DFT results

DFT (LDA) gives hexagonal Al2CO (No. 187) (at 3 GPa) a computed band gap of 1.79 eV.
PET-MAD-S 1.6 (machine-learned potential) gives tetragonal ordered Sn0.1Si0.9 (No. 119) (-1% uniaxial strain along [001]) a mean atomic volume of 21.4 Å³ per atom.